- In2 Mg7 Ni2 [Immm]: r²SCAN quadrupole coupling size (In) 122 MHz, highest NQR line (In) 20.2 MHz
- In1 N1 Ti2 Zr1 [P4/mmm]: r²SCAN quadrupole coupling size (Ti) 46.6 MHz, highest NQR line (Ti) 9.76 MHz, field gradient Vzz (In) 4.58 ×10²¹ V/m², field gradient's asymmetry (In) 0.06, quadrupole coupling size (In) 85.5 MHz, highest NQR line (In) 14.2 MHz